Computed values

compound & case & method & remark & result \\
\hline
amorphous SiO2 with 4.1 OH per nm² & surface O atom (bonded to Si, and to Si of the adsorbate; 0.4 Å below the adsorbate-free surface's top heavy atom) beside the adsorbed product of the step O-H* + SiMe3(OMe) → O-SiMe2(OMe)* + CH4, coverage 0.69 per nm² & HSE06 ΔSCF on r²SCAN+rVV10 geometries & its lab check passed, but had no case like this; one small patch, and a learned potential made the glass; the surface is metastable, as it has a lower form; the product may have lower forms & core-level O 1s binding energy (from the vacuum level of the adsorbate-free surface, calibrated to one measured line) 537.80 eV; core-level O 1s binding-energy shift (relative to the substrate's own line) -0.37 eV \\
hydroxylated β-Ga₂O₃(010) surface with 5.8 terminal and 5.8 bridging OH groups per nm² & surface O atom (bonded to 4 Ga; 3.3 Å below the surface's top heavy atom; one of 4 alike) & PBEsol ΔSCF on r²SCAN+rVV10 geometries & its lab check passed, but had no case like this & core-level O 1s binding energy (from the vacuum level, calibrated to one measured line) 535.97 eV; core-level O 1s binding-energy shift (relative to the substrate's own line) 0.20 eV \\
OH-terminated amorphous Al₂O₃ (7.2 OH nm⁻²) & O atom (bonded to H and S; donating an H bond to O) of intact adsorbed MeSO3H, coverage = 0.90/nm2 & HSE06 ΔSCF on r²SCAN+rVV10 geometries & its lab check passed, but had no case like this; one small patch, and a learned potential made the glass; the surface is metastable, as it has a lower form; at best metastable, as a reacted form is lower & core-level O 1s binding energy (from the vacuum level of the adsorbate-free surface, calibrated to one measured line) 538.65 eV; core-level O 1s binding-energy shift (relative to the substrate's own line) 2.66 eV \\
Ru(0001)-p(2×2)-O (θ = 1/4, hcp sites) & surface O atom (bonded to 2 Ru, and to Si of the adsorbate; 0.5 Å above the adsorbate-free surface's top heavy atom) beside reacted SiMe2Cl2 (split into C2H6ClSi (on O and Ru) and Cl (on Ru)), coverage = 0.99/nm2 & PBEsol ΔSCF on r²SCAN+rVV10 geometries & its lab check passed, but had no case like this; other products may be lower & core-level O 1s binding energy (from the Fermi level, calibrated to one measured line) 530.78 eV \\
orthorhombic Hf0.5Zr0.5O2 between W(001) electrodes & O atom (bonded to 1 Zr at 1.90 Å and 1 W at 1.91 Å with an angle of 142°; 1.7 Å into the orthorhombic Hf0.5Zr0.5O2 from the electrode's outer plane that the polarization points away from) in a stack & r²SCAN ΔSCF & atoms' shifts narrowly missed their lab check; one small model of the interface; the oxide's binding energies are probably too high & core-level O 1s binding energy (from the Fermi level, calibrated to one measured line) 530.82 eV \\
surface-hydroxylated m-HfO₂(1̄11) (2.3 OH_t and 2.3 OH_br per nm²) & O atom (in C6H15O3Si; bonded to C and Si, and to Hf of the surface; one of 2 alike) of the adsorbed product of the step O-H* + Si(OEt)4 → O-Si(OEt)3* + EtOH, coverage = 0.76/nm2 & PBEsol ΔSCF on r²SCAN+rVV10 geometries & its lab check passed, but had no case like this; the product may have lower forms & core-level O 1s binding energy (from the vacuum level of the adsorbate-free surface, calibrated to one measured line) 537.28 eV; core-level O 1s binding-energy shift (relative to the substrate's own line) 1.93 eV \\
fluorinated rutile GeO₂(110) with terminal and bridging F coverages of 5.6 and 5.6 nm⁻² & surface O atom (bonded to 3 Ge; 3.1 Å below the surface's top heavy atom; one of 6 alike) & r²SCAN ΔSCF on r²SCAN+rVV10 geometries & its lab check passed, but had no case like this & core-level O 1s binding energy (from the vacuum level, calibrated to one measured line) 539.74 eV; core-level O 1s binding-energy shift (relative to the substrate's own line) 0.43 eV; initial-state part of the O 1s shift (relative to the substrate's own line) 0.24 eV; final-state (screening) part of the O 1s shift (relative to the substrate's own line) 0.19 eV \\
bare Ir(111) & O atom (bonded to C; one of 4 alike) of intact adsorbed W(CO)6, coverage 0.98 per nm² & r²SCAN ΔSCF on r²SCAN+rVV10 geometries & its lab check passed, but had no case like this; at best metastable, as a reacted form is lower & core-level O 1s binding energy (from the Fermi level, calibrated to one measured line) 532.38 eV \\
amorphous HfO₂ layer between (001)-oriented TiN electrodes with an additional 5.2 oxygen atoms per square nanometre & O atom (bonded to 1 B at 1.42 Å, 1 Ti at 2.06 Å and 1 Hf at 2.12 Å; bonded to the added B; 1.9 Å into the amorphous HfO2 from the electrode's outer plane) at interstitial B (2.4 Å into the amorphous HfO2 from the electrode's outer plane) in a stack & PBEsol ΔSCF on r²SCAN geometries & atoms' shifts narrowly missed their lab check; one small model of the interface; the stack has a lower, rebuilt form; includes a wider rearrangement of the stack; the oxide's binding energies are probably too high & core-level O 1s binding energy (from the Fermi level, calibrated to one measured line) 531.64 eV \\
bare non-crystalline InGaZnO₄ & O atom (in HO2; bonded to H and O, and to Zn of the surface) of reacted H2O2 (split into HO2 (on Zn) and H (on O)), coverage = 0.86/nm2 & PBEsol ΔSCF on r²SCAN+rVV10 geometries & its lab check passed, but had no case like this; one small patch, and a learned potential made the glass; other products may be lower; less sure, as electrons probably drifted into a level that the hole pulls down & core-level O 1s binding energy (from the vacuum level of the adsorbate-free surface, calibrated to one measured line) 540.08 eV; core-level O 1s binding-energy shift (relative to the substrate's own line) 3.99 eV \\
O/TiN(111) (1 ML in bulk-continuation N sites, 1/3 of the O present as OH) & O atom (in HO2; bonded to H and O, and to Ti of the surface) of reacted O2 (turned into HO2 (with H from the slab, on Ti)), coverage = 1.08/nm2 & r²SCAN ΔSCF on r²SCAN+rVV10 geometries & its lab check passed, but had no case like this; an idealized termination; other products may be lower & core-level O 1s binding energy (from the Fermi level, calibrated to one measured line) 533.34 eV \\
hydroxyl-covered monoclinic ZrO₂(1̄11) with a bridging OH density of 4.5 × 10¹⁴ cm⁻² & surface O atom (bonded to 2 H and Zr; donating an H bond to S; 0.5 Å above the adsorbate-free surface's top heavy atom) beside reacted BuSH (split into C4H9S (on Zr) and H (on O)), coverage = 0.75/nm2 & HSE06 ΔSCF on r²SCAN+rVV10 geometries & its lab check passed, but had no case like this; other products may be lower & core-level O 1s binding energy (from the vacuum level of the adsorbate-free surface, calibrated to one measured line) 537.91 eV; core-level O 1s binding-energy shift (relative to the substrate's own line) 3.28 eV \\